Crystal; Symmetry; Method; Longitudinal modulus, as AMSET was given it [GPa]
SrCu2GeSe4; Ama2; strained cells' stresses (r²SCAN); 80